DFT results

Calculations on orthorhombic In2Ga6AsPSb6 (No. 44) with DFT-HSE06 yield an energy of mixing ΔE_mix (reference states: InGa3PSb3 and InGa3AsSb3, both in space group Amm2) of 0.364 meV/atom.